Calculated properties

With RPA@r2SCAN, we obtain for ordered Mo$_{0.75}$W$_{0.25}$C (space group Cm) (remark: doubtful: it includes the strain energy of another functional's geometry) a ΔE$_{mix}$ vs. Cmcm WC and Cmcm MoC of 2.766 meV per atom.